Computed values

| Crystal | Space group | System | observed | Theory | Theoretical band-gap energy [eV] |
|---|---|---|---|---|---|
| W2SSe3 | P3m1 | - | - | PBE0@PBE | 1.72 |
| B2 CoFe | - | at 10 GPa | CoFe (phase not stated) at ambient pressure: band gap 0 eV (metallic, no gap) | PBEsol | 0.00 |
| Pb3Ti2SnO9 | P4mm | -1.6% biaxial strain in the (001) plane | - | HSE06 | 2.77 |
| zinc-blende ZnS | F-43m | +1% biaxial strain in the (001) plane, other dimensions held | unstrained ZnS (zincblende, F-43m): band gap 3.68 eV (300 K) | GW (G₀W₀@PBEsol) | 3.21 |
| β-silicon nitride | - | +3% biaxial strain in the (11-20) plane | unstrained Si3N4 (c (cubic), Fd-3m): band gap 4.8 eV | LDA | 3.46 |
| rock-salt TlBr | Fm-3m | - | TlBr (CsCl type, Pm-3m): band gap 2.7 eV (approximate) | GW (G₀W₀@LDA) | 3.13 |
| InBN2 | C2/m | - | - | rVV10 | 0.00 |
| yttrium scandate | R-3c | - | YScO3 (phase not stated): band gap 5.8 eV (film, co-sputtered on Ge) | WC | 3.71 |